Compound	Symmetry	Method	a-axis length [Å]	Cell length b [Å]	Length of lattice vector c [Å]
Sn3Ge4Si5	Cm	r2SCAN	21.30	4.070	6.742